First-principles data

the reaction SiClI* → SiCl* + I* on Si-terminated ZrSi2(021) (axes c < a < b) / harmonic transition-state theory on RPBE//rev-vdW-DF2 / log10 of the rate constant of the forward reaction in s⁻¹ at 200 °C 9.8 / log10 of the rate constant of the forward reaction in s⁻¹ at 300 °C 10.3 / log10 of the rate constant of the forward reaction in s⁻¹ at 400 °C 10.6 / log10 of the reverse reaction rate per site in s⁻¹ at unit coverages and 300 °C 1.8
CH$_2$C(a) → CH$_2$(a) + C(a) on PtSi(011) (Si termination, b < a < c) / harmonic transition-state theory on rev-vdW-DF2 (remark: this method missed its lab check on barriers; the surface itself rearranges) / log10 of the rate constant of the forward reaction in s⁻¹ at 200 °C -12.2 / log10 of the rate constant of the forward reaction in s⁻¹ at 300 °C -7.8 / log10 of the rate constant of the forward reaction in s⁻¹ at 400 °C -4.7
the reaction Al(dmap)(CH3)2* → Al(CH3)2* + dmap* on Al/Ni-terminated NiAl(110), dmap: 1-dimethylamino-2-propoxide / harmonic transition-state theory on r2SCAN+rVV10//rev-vdW-DF2 (remark: the same calculation in rev-vdW-DF2 missed its lab check on barriers; DFT didn't follow the whole path) / log10 of the rate constant of the forward reaction in s⁻¹ at 200 °C 0.9 / log10 of the rate constant of the forward reaction in s⁻¹ at 300 °C 3.2 / log10 of the rate constant of the forward reaction in s⁻¹ at 400 °C 4.8 / log10 of the reverse reaction rate per site in s⁻¹ at unit coverages and 300 °C 4.4 / log10 of the reaction probability per gas-surface collision at 300 °C -2.2
*TaI$_5$ + *SiCl$_3$ → *TaI$_4$ + *SiCl$_3$I on Si-terminated TaSi$_2$(10-12) / harmonic transition-state theory on RPBE//rev-vdW-DF2 (remark: the barrier may be far too high, as the path may not begin at the reactant's lowest pose; only an estimate, as no saddle converged; further bonds break past the saddle) / log10(k$_f$/s⁻¹) at 200 °C, per site at unit coverages 0.3 / log10(k$_f$/s⁻¹) at 300 °C, per site at unit coverages 2.4 / log10(k$_f$/s⁻¹) at 400 °C, per site at unit coverages 3.9 / log10 of the reverse reaction rate per site in s⁻¹ at unit coverages and 300 °C -0.8
the reaction acac* → CH3C(O)CC(CH3)O* + H* on Al/Rh-terminated RhAl(110), acac: acetylacetonate / harmonic transition-state theory on r2SCAN+rVV10//rev-vdW-DF2 (remark: the same calculation in rev-vdW-DF2 missed its lab check on barriers) / log10 of the rate constant of the forward reaction in s⁻¹ at 200 °C 9.7 / log10 of the rate constant of the forward reaction in s⁻¹ at 300 °C 10.4 / log10 of the rate constant of the forward reaction in s⁻¹ at 400 °C 11.0 / log10 of the reverse reaction rate per site in s⁻¹ at unit coverages and 300 °C 6.5
*C$_2$H$_5$ → *CH$_3$CH + *H on CoSi$_2$(111) (Si-terminated) / harmonic transition-state theory on optB88-vdW//rev-vdW-DF2 (remark: the same calculation in rev-vdW-DF2 missed its lab check on barriers) / log10 of the rate constant of the forward reaction in s⁻¹ at 200 °C 5.5 / log10 of the rate constant of the forward reaction in s⁻¹ at 300 °C 6.7 / log10 of the rate constant of the forward reaction in s⁻¹ at 400 °C 7.6 / log10 of the reverse reaction rate per site in s⁻¹ at unit coverages and 300 °C 9.7
reaction cyclo[CH(SiCl)CHCHCHCH]* → (Cp)* + SiCl* on Si/Ti-terminated C54-TiSi2(131) (axes a < b < c) / harmonic transition-state theory on RPBE//rev-vdW-DF2 (remark: an earlier saddle may be higher) / log10 of the rate constant of the forward reaction in s⁻¹ at 200 °C 13.0 / log10 of the rate constant of the forward reaction in s⁻¹ at 300 °C 13.1 / log10 of the rate constant of the forward reaction in s⁻¹ at 400 °C 13.1 / log10 of the reverse reaction rate per site in s⁻¹ at unit coverages and 300 °C 0.6
the reaction Al(CH3)Cl2* → Al(CH3)Cl* + Cl* on Al-terminated θ-CuAl2(001) / harmonic transition-state theory on optB88-vdW//rev-vdW-DF2 (remark: the same calculation in rev-vdW-DF2 missed its lab check on barriers) / log10 of the rate constant of the forward reaction in s⁻¹ at 200 °C 9.8 / log10 of the rate constant of the forward reaction in s⁻¹ at 300 °C 10.4 / log10 of the rate constant of the forward reaction in s⁻¹ at 400 °C 10.8 / log10 of the reverse reaction rate per site in s⁻¹ at unit coverages and 300 °C 10.4 / log10 of the reaction probability per gas-surface collision at 300 °C 0.0
H-transfer step from adsorbed CH$_2$C(O)CHCO to the Co(0001) surface, CH$_2$C(O)CHCO* → CHC(O)CHCO* + H* / harmonic transition-state theory on optB88-vdW//rev-vdW-DF2 (remark: the same calculation in rev-vdW-DF2 missed its lab check on barriers) / log10 of the rate constant of the forward reaction in s⁻¹ at 200 °C 5.5 / log10 of the rate constant of the forward reaction in s⁻¹ at 300 °C 6.9 / log10 of the rate constant of the forward reaction in s⁻¹ at 400 °C 7.9 / log10 of the reverse reaction rate per site in s⁻¹ at unit coverages and 300 °C 9.1
the reaction Ti(NH3)Br3* → Ti(HBr)(NH2)Br2* on N/Ti-terminated TiN(100) / harmonic transition-state theory on optB88-vdW//rev-vdW-DF2 (remark: the same calculation in rev-vdW-DF2 missed its lab check on barriers; further bonds break past the saddle) / log10 of the rate constant of the forward reaction in s⁻¹ at 200 °C -5.1 / log10 of the rate constant of the forward reaction in s⁻¹ at 300 °C -1.9 / log10 of the rate constant of the forward reaction in s⁻¹ at 400 °C 0.3 / lg(k$_{rev}$/s⁻¹) at 300 °C 7.9
decomposition of adsorbed Mo(CH$_3$)F$_4$ to adsorbed MoF$_4$ and adsorbed CH$_3$ on the Mo(110) surface / harmonic transition-state theory on optB88-vdW//rev-vdW-DF2 (remark: the same calculation in rev-vdW-DF2 missed its lab check on barriers) / log10 of the rate constant of the forward reaction in s⁻¹ at 200 °C 6.9 / log10 of the rate constant of the forward reaction in s⁻¹ at 300 °C 8.0 / log10 of the rate constant of the forward reaction in s⁻¹ at 400 °C 8.8 / log10 of the reverse reaction rate per site in s⁻¹ at unit coverages and 300 °C 0.4
amidine formation on Ru(0001) via Me-amd(ad) + CH$_3$OH(ad) → HMe-amd(ad) + CH$_3$O(ad), HMe-amd: N,N'-dimethylacetamidine, Me-amd: N,N'-dimethylacetamidinate / harmonic transition-state theory on RPBE//rev-vdW-DF2 / log10(k$_f$/s⁻¹) at 200 °C, per site at unit coverages 7.7 / log10(k$_f$/s⁻¹) at 300 °C, per site at unit coverages 8.3 / log10(k$_f$/s⁻¹) at 400 °C, per site at unit coverages 8.6 / log10 of the reverse reaction rate per site in s⁻¹ at unit coverages and 300 °C 10.1